Task: estimate the r²SCAN result for Hf₀.₅Zr₀.₅O₂:Gd,Ga (P21/c monoclinic), Gd on 3.12% and Ga on 3.12% of cation sites, compensating vacancies on 1.56% of O sites (no applied stress, one SQS realization with cell contents Hf₁₅Zr₁₅GdGaO₆₃) (remark: not checked against measurements).
Answer: pseudocubic lattice parameter, shortest axis 5.145 angstrom, median of the three pseudocubic lattice parameters 5.201 angstrom and largest of the three pseudocubic cell lengths 5.323 angstrom

Q: What does r2SCAN+rVV10 give for an isolated slab with 6 metal-atom layers built from bulk P42/nmc Hf₀.₅Zr₀.₅O₂ in the (110) orientation (indexed on a 3.6 × 3.6 × 5.2 Å cell, Hf and Zr in alternate planes, at +3% biaxial strain, bare, held to its symmetry) (remark: not checked against measurements; keeps its phase only while its symmetry is held)?
A: The average Bader charge on the cations of cation plane 1, counting inwards from the surface (mean of the two sides) is 2.61 e, the average Bader charge on the cations of cation plane 2, counting inwards from the surface (mean of the two sides) is 2.67 e and the average Bader charge on the cations of cation plane 3, counting inwards from the surface (mean of the two sides) is 2.67 e.

Q: What does B2GP-PLYP-D3(BJ)//ωB97X-D3(BJ) give for gaseous Ag(PH3) (name: (phosphine)silver) (remark: not checked against measurements)?
A: The ionisation energy (vertical) is 5.88 eV, the AIE is 5.80 eV, the electron affinity at the fixed neutral geometry is 0.53 eV, the adiabatic EA with the anion optimized to a complex of weakly interacting fragments is 1.09 eV and the negative-ion vertical detachment energy (ion made up of loosely held fragments) is 1.26 eV.

Q: What does LAK on r2SCAN geometries give for a Zn atom (bonded to 4 O; 3.08 Å from the defect) at an O vacancy (charge 0; the missing O was bonded to 1 In and 3 Zn; nearest metals Zn at 1.5 Å, Zn at 1.6 Å, In at 2.0 Å, Zn at 3.1 Å and Ga at 3.6 Å) in amorphous In-Ga-Zn oxide (In:Ga:Zn = 2:1:2) (remark: such values missed their lab check; a learned potential made the glass)?
A: The nuclear quadrupole coupling constant C_Q of ⁶⁷Zn is 30.1 MHz.

Q: What does ωB97M-V/SMD//B3LYP-D4 give for HF-induced Si–O scission of Si(OSiH₃)₂(NH₂)-OSiH₃ (SiON cluster model) in water (3 additional explicit water molecules, 1 M etchant, associative mechanism) (remark: this method missed its lab check)?
A: The Gibbs free energy change for forming the third intermediate (adduct) from the isolated reactants at 25 °C is 4.9 kJ mol⁻¹, the G_rel of the 4th intermediate (adduct, 25 °C, separated reactants as reference) is 5.5 kJ mol⁻¹ and the ΔG of the product complex vs. separated reactants (25 °C) is -26.0 kJ mol⁻¹.

Task: estimate the optB88-vdW//rev-vdW-DF2 result for Al(acac)* → Al* + acac* on the Ru(10-15) surface (acac: acetylacetonate) (remark: the same calculation in rev-vdW-DF2 missed its lab check; the barrier may be too low, as DFT didn't follow the whole path).
Answer: forward activation barrier from the adsorbed reactant 1.12 eV

Task: estimate the r2SCAN+rVV10 result for one Cl₂ molecule on suspended single-layer h-BN with a tetravacancy (one N plus its three neighbors) whose 6 edge atoms are substituted with O (in its well within the opening).
Answer: distance between the center of mass and the sheet midplane 0.01 angstrom, lateral center-of-mass offset from the defect center 0.02 angstrom, acute angle between the molecule's axis and the sheet's normal 10 degrees, Bader charge of the molecule 0.01 e, shortest Cl(molecule)–O(sheet) distance 2.77 angstrom and Cl-Cl bond length in the molecule 1.986 Å

Task: estimate the transition-state theory on r2SCAN+rVV10 result for the reaction [CH2O3S]H* + RuO4 → [CH2O3S]ORuO2(OH)* at a full inhibitor layer of methanesulfonic acid (bound by MeSO3H + NH2* → CH3SO3* + NH3; 3.4 per nm²) on amorphous Si₃N₄ with 4.3 NH₂ and 4.3 NH per 100 Å² of surface (1.16 nm² surface unit cell, gas-phase pressure of 10 Pa) (remark: not checked against measurements; an unconfirmed saddle; its edge-sharing tetrahedra may be unusually reactive; one patch of a glass that a learned potential made; the slab has a lower form; with estimated vibrations).
Answer: lg(r_net / s⁻¹) per site, competing pathways excluded, T = 150 °C -14.3, lg(r_net / s⁻¹) per site, competing pathways excluded, T = 250 °C -11.6 and lg(r_net / s⁻¹) per site, competing pathways excluded, T = 350 °C -9.7

Task: estimate the a collision-limit estimate on CCSD(T)//PBE0-D3(BJ) with Lindemann falloff result for the gas-phase reaction CH3N(CH3)CH2C(CH3)O → CH3C(CH2)O + N(CH3)2 (remark: not checked against measurements).
Answer: lg(k_upper / s⁻¹) at 300 °C, 100 Pa of N₂ -7.5

Q: What does HSE06 give for a dangling bond on a Ga atom back-bonded to two As and one O, near the interface between Al₂O₃ and GaAs(001) terminated by Ga (0.8 Å into the GaAs from interface 1, the upper cation-terminated (001) face of GaAs against Al2O3, total charge 0, reaction: Ga-H + H′2 → Ga-H′ + HH′) (remark: one path at one site in one model; the start was held apart, and is no minimum; not checked against measurements)?
A: The IS energy vs. isolated neutral passivated site + H₂(g) is 1.66 eV.

Task: estimate the DD-PBE0 on HSE06 geometries result for the hydrogen-zinc pair (Hᵢ–Zn(In)) in bixbyite In₂O₃ (charge +1, spin 1/2, on the In site with 6 O at a mean 2.19 Å, about C1 symmetry, nucleus: O with 3 In at 2.16 to 2.27 Å, with the most spin).
Answer: isotropic part of the ¹⁷O hyperfine tensor -45.2 MHz, ¹⁷O anisotropic HFCC A_aniso (A∥ = A_iso + 2A_aniso) -120 MHz, electric quadrupole interaction constant eQV_zz/h of O-17 -12.8 MHz and Voronoi atomic spin population ρ 0.805 electrons

Task: estimate the harmonic transition-state theory on rev-vdW-DF2 result for the reaction AlH(CH3)* → Al(CH3)* + H* on Al/Co-terminated CoAl(110) (remark: this method missed its lab check on barriers).
Answer: log10(k_rev/s⁻¹) at 300 °C, per site at unit coverages 11.8

Task: estimate the ωB97M-V//r2SCAN+rVV10 result for (cyclopentadienyl)tris(dimethylamido)hafnium adsorbed on a full inhibitor layer of methanethiol (bound by MeSH + OH* → CH3S* + H2O; 3.3 per nm²), less one molecule per cell, on a-HfO₂ with a surface OH coverage of 6.7 per nm² (in-plane cell area 1.19 nm²) (remark: not checked against measurements; one patch of a glass that a learned potential made).
Answer: molecular E_ads, negative for exothermic adsorption -1.40 eV

Task: estimate the RPBE on r2SCAN geometries result for a gallium substitutional on nickel (Ga(Ni)) in cubic AlNi (Pm-3m) (remark: not checked against measurements).
Answer: solution energy of Ga relative to bulk Ga and bulk Ni 1.77 eV

Q: What does ωB97M-V/SMD//B3LYP-D4 give for Ge-Ge bond cleavage in Ge(GeH₃)(OH)₂-GeH₃ (a cluster model of germanium) by NH₂O⁻ in aqueous solution (3 additional explicit water molecules, 1 M etchant, associative mechanism) (remark: this method missed its lab check)?
A: The electronic complexation energy (reactant complex minus separated reactants) is -66.2 kJ mol⁻¹, the electronic energy of intermediate 1 (adduct) referenced to the infinitely separated reactants is -58.7 kJ mol⁻¹, the electronic energy change from the separated reactants to the second transition state, in which the Ge–Ge bond is cleaved is -10.7 kJ mol⁻¹, the ΔE_elec of INT2 (bond broken, new group on the center) vs. separated reactants is -20.9 kJ mol⁻¹, the ΔEel of the H-transfer transition state TS3 vs. separated reactants is 23.3 kJ mol⁻¹ and the electronic energy of the post-reaction complex with respect to the separated reactants is -59.2 kJ mol⁻¹.

Task: estimate the r2SCAN on r2SCAN+rVV10 geometries result for an N atom (in C16H41N4Nb; bonded to H, 2 C and Nb; donating an H bond to O; N-C 1.49 Å, N-Nb 2.38 Å) of reacted Nb(NtBu)(NEt2)3 (turned into C16H41N4Nb (with H2 from the slab, on O)) on (101)-oriented α-cristobalite SiO₂ with a single-silanol surface concentration of 4.9 × 10¹⁴ cm⁻² (adsorbate coverage of 0.61 per nm²) (remark: other products may be lower).
Answer: net Bader charge of the nitrogen atom in the ground state -1.18 e, final-state Bader charge of N, including the core-hole charge -1.20 e and adsorbate's uptake of Bader electrons in response to core ionisation (overstates the charge transfer) 0.08

Task: estimate the CCSD(T)//ωB97X-D3(BJ) result for the gas-phase reaction between WOF₄ and H₂ yielding the addition product WH(OH)F₄ (remark: not checked against measurements; its basis overbinds saddles with such heavy atoms, so the barrier is probably too low).
Answer: H(TS) − H(separated reactants) at 298 K on the singlet (S = 0) surface 203.6 kJ mol⁻¹

Task: estimate the r2SCAN on r2SCAN+rVV10 geometries result for a Cl atom (bonded to Zr, and to Ni of the surface) of intact adsorbed ZrCl4 on clean NiSi(010) surface (indexed in Pnma with b as the shortest axis) (adsorbate coverage of 0.89 per nm²) (remark: the thin slab distorts; the surface is metastable, as it has a lower form; a bond of the surface opens).
Answer: net Bader charge of the chlorine atom in the ground state -0.59 e, final-state Bader charge of Cl, including the core-hole charge -0.03 e and adsorbate's uptake of Bader electrons in response to core ionisation (overstates the charge transfer) 0.64

Q: What does r²SCAN give for a single interstitial Rh atom in a-TiSi (optimized from starting points in the largest free-volume pockets, avg. over sites) (remark: a learned potential made the glass)?
A: The electrons lost by Rh at the lowest-barrier hop's transition state (Bader analysis) is -1.43 e, the volume assigned to rhodium by Bader partitioning at the transition state of the lowest-activation-energy hop is 20.2 Å³, the Rh magnetic moment at the saddle point of the easiest hop is 0.0 μ_B and the distance from Rh to its nearest atom at the easiest hop's saddle is 2.32 angstrom.

Q: What does HSE06 give for an interstitial sodium atom (Naᵢ) in monoclinic GaInO₄Zn (P2/m) (ordered-cation model, at the energy minimum of the migration pathway) (remark: a rival form or path lies close; not checked against measurements)?
A: The lowest principal value of the force dipole tensor at defect charge q = +1, Fermi level at the top of the valence band (positive when it dilates the crystal) is 8.5 eV, the middle eigenvalue of the elastic dipole tensor, charge state +1, EF at the valence band maximum (positive for lattice expansion) is 10.1 eV and the maximum eigenvalue of the elastic dipole tensor Pij for q = +1 and EF = E_VBM (positive = expansive) is 13.4 eV.

Q: What does r2SCAN ΔSCF on r2SCAN+rVV10 geometries give for a surface Ti atom (bonded to H and 8 Si, and to Si of the adsorbate; 0.1 Å above the adsorbate-free surface's top heavy atom) beside intact adsorbed SiH2Cl2 on clean C54-TiSi₂(001) slab (adsorbate coverage of 0.64 per nm²) (remark: its lab check passed, but had no case like this; the thin slab distorts; the surface is metastable, as it has a lower form; its calibration, in a metal, may not carry over; at best metastable, as a reacted form is lower)?
A: The EB(Ti 2p3/2) (EF = 0, calibrated to one experimental line) is 453.91 eV.

Task: estimate the rev-vdW-DF2 result for subsurface interstitial P under the Si-terminated CoSi2(111) surface (2.0 P atoms/nm², most stable site 2.58 to 5.16 Å deep) (remark: metastable, as a structure with a displaced host atom lies over 1 eV lower).
Answer: largest shift in a host atom's position 0.51 angstrom and deformation energy E_def of the host lattice 1.44 eV

Task: estimate the r2SCAN+rVV10 result for a free-standing (101) slab of polar orthorhombic (Pca21) ZrO₂ with 8 cation layers (polar axis ∥ c, 1×2 cell (74 Å²), F⁻ added on the (+) face and O→F substitution on the (−) face, 3 each per cell) (remark: not checked against measurements).
Answer: interplanar spacing of cation planes 1 and 2, indexed from the surface the polarization points toward 1.625 angstrom, interplanar spacing of cation planes 2 and 3, indexed from the surface the polarization points toward 1.897 angstrom, interplanar spacing of cation planes 3 and 4, indexed from the surface the polarization points toward 1.756 angstrom, interplanar spacing of cation planes 4 and 5, indexed from the surface the polarization points toward 1.857 angstrom, interplanar spacing of cation planes 5 and 6, indexed from the surface the polarization points toward 1.788 angstrom and interplanar spacing of cation planes 6 and 7, indexed from the surface the polarization points toward 1.892 angstrom

Task: estimate the PBEsol result for polar orthorhombic (Pca21) Hf0.5Zr0.5O2 with Ti on 6.25% of the cation sites ((111) film at 0% biaxial strain, one quasi-random Hf15Zr15Ti2O64 cell, single domain, axis 1 the long one and 3 along the polarization as counted from fluorite) (remark: not checked against measurements).
Answer: piezoelectric modulus d33,f of a laterally clamped film along the surface normal -1.70 pm/V

Q: What does HSE06 (partly with r2SCAN force constants) + T-matrix and Boltzmann transport give for Be on Al's site in AlSb (F-43m) (charge -1, no free-carrier scattering, 1e20 defects/cm³, 300 K, relaxation-time approximation) (remark: the same calculation in r2SCAN missed its lab check on dopants that give free carriers; the defect's scattering is probably a little low)?
A: The frequency below which phonons carry 50% of the heat is 1.6 THz and the cutoff phonon mean free path for 50% accumulation of κ_lat is 320 nm.

Task: estimate the HSE06-D3(BJ)//r2SCAN+rVV10 result for the reaction CBr4(g) → CBr3* + Br* (dissociative adsorption; CBr3 goes to the As atom and Br to the Al atom) at two bonded surface atoms (bare Al and bare As) on clean (110) surface of AlAs (in-plane supercell area 1.36 nm²) (remark: not checked against measurements).
Answer: adsorption energy prior to reaction, negative for binding -0.96 eV and energy of reaction, from isolated reactants to product -3.04 eV

Q: What does r²SCAN give for cubic Al (Fm-3m) (under uniaxial tension along [210], all other stress components relaxed)?
A: The ε_trans (⊥ load, ⊥ [001]) at ε_axial = +15% is -2.0 % and the ε_trans (⊥ load, ⊥ [001]) at ε_axial = +17.5% is -2.1 %.

Task: estimate the LAK on r2SCAN geometries result for an O atom (bonded to 2 In, 1 Ga and 1 Zn; 3.26 Å from the defect) at interstitial H (charge -1; as H on metal; nearest metals In at 1.8 Å, In at 2.0 Å, In at 2.8 Å, In at 3.0 Å and In at 3.4 Å) in amorphous phase of In-Ga-Zn-O with 3:1:2 cation stoichiometry (remark: such values missed their lab check; a learned potential made the glass; usually not the lowest form at this charge; includes a lasting rearrangement of the glass).
Answer: C_Q(¹⁷O) 2.20 MHz

Task: estimate the r2SCAN-D4//PBE0-D3(BJ) result for the gas-phase reaction Ni(C5Me5)2 → Ni(C5Me5) + C5Me5 (remark: not checked against measurements; a ground state's spin is unsure).
Answer: bond dissociation enthalpy at 298 K 369.5 kJ mol⁻¹

Task: estimate the transition-state theory on HSE06-D3(BJ)//r2SCAN+rVV10 result for the reaction O-H* + Si(nPr)(OMe)3 → O-Si(nPr)(OMe)2* + MeOH (Si(nPr)(OMe)3 = trimethoxy(propyl)silane) on a-Ta₂O₅ with a surface OH coverage of 4.7 per nm² (1.27 nm² surface unit cell, gas-phase pressure of 10 Pa) (remark: r2SCAN+rVV10 missed its lab check on sticking probabilities; one patch of a glass that a learned potential made; other bonds change too; the saddle may be that of another motion; the slab has a lower form).
Answer: lg(k_rev/s⁻¹), T = 250 °C -3.9

Task: estimate the r²SCAN result for gold impurity atoms dissolved in cubic CTa (Fm-3m) (rich limits from the elemental reference phases or the onset of spontaneous vacancy formation, neglecting secondary compound phases) (remark: not checked against measurements).
Answer: equilibrium interstitial diffusion activation energy Q in the Ta-rich limit, measured from its lowest-energy site 8.77 eV and equilibrium interstitial diffusion activation energy Q in the C-rich limit, measured from its lowest-energy site 8.30 eV

Q: What does scalar-relativistic MP2 give for an isolated pair of neutral O atoms (lowest electronic state found, spin-unrestricted) (remark: less sure, as one determinant describes the pair poorly; unlike r2SCAN's)?
A: The difference between the numbers of majority- and minority-spin electrons at 0.5 Å is 0.00.